Calculated properties

With DFT-r2SCAN, we obtain for the (010) surface of Ti₃Sn₇O₂₀ (space group Cmmm) an ionization energy of 7.60 eV.

With r2SCAN+rVV10, we obtain for the (001) surface of MgScAlO₄ (space group P2₁/m) an ionization energy of 6.97 eV.

With r2SCAN+rVV10, we obtain for the (011) surface of NbBr2Cl2 (space group Immm) an ionization energy of 6.64 eV.

Calculations on the (11-20) surface of Mg₄CdTe₅ (space group P3m1) with r2SCAN+rVV10 yield an ionization energy of 5.88 eV.

With DFT-r2SCAN, we obtain for the (010) surface of InSb(P₂O₇)₂ (space group Pna2₁) an ionization energy of 8.79 eV.

Calculations on the (010) surface of K₂LiGaAs₂ (space group Cmce) with DFT-r2SCAN yield an ionization energy of 1.89 eV.

Calculations on the (100) surface of lithium vanadium diphosphate (space group P2₁) with r2SCAN+rVV10 yield an ionization energy of 5.94 eV.

Calculations on the (310) surface of AgZnGaSe₃ (space group C222₁) with DFT-r2SCAN yield an ionization energy of 5.83 eV.

Calculations on the (0001) surface of Mg₂Ga₂SeS₄ (space group P-3m1) with r2SCAN+rVV10 yield an ionization energy of 5.08 eV.

Calculations on the (010) surface of wurtz-stannite Cu₂HgSiS₄ with r2SCAN+rVV10 yield an ionization energy of 5.33 eV.

Calculations on the (110) surface of calcium dicarbide (space group I4/mmm) with DFT-r2SCAN yield an ionization energy of 5.17 eV.

With DFT-r2SCAN, we obtain for the (0001) surface of rhombohedral PrZnPO (remark: 4f levels left out) an ionization energy of 4.77 eV.

Calculations on the (0001) surface of Sc₂GeTe₄ (space group R-3m) with DFT-r2SCAN yield an ionization energy of 5.67 eV.

Calculations on the (011) surface of CaSn₂O₄ (space group Imma) with DFT-r2SCAN yield an ionization energy of 3.67 eV.

Calculations on the (100) surface of iodine trioxide (space group P-1) with r2SCAN+D4 yield an ionization energy of 8.31 eV.

Calculations on the (110) surface of NiTi₂O₅ (space group Cmcm) with DFT-r2SCAN yield an ionization energy of 6.17 eV.